tetragonal V2Sc2GeSi (P4mm); DFT (PBE); density of states N(E) averaged over approximately EF ± 0.2 eV 0.893 states/eV per atom; degree of spin polarisation around EF 6.13 %; max. atomic spin moment ms 0.201 Bohr magnetons
RuCoIrSi6 (I4mm); DFT (PBEsol); density of states N(E) averaged over approximately EF ± 0.2 eV 0.435 states/eV per atom
hexagonal scandium titanium telluride Sc6TiTe2 (P-62m), fixed Sc6NiTe2 cell; DFT-LDA; density of states N(E) averaged over approximately EF ± 0.2 eV 1.275 states/eV per atom; max. atomic spin moment ms 0.055 Bohr magnetons
rhombohedral Nb5C2N3 (R-3m), -0.5% (10-10) biaxial strain; DFT (PBE) (remark: doubtful); density of states N(E) averaged over approximately EF ± 0.2 eV 0.413 states/eV per atom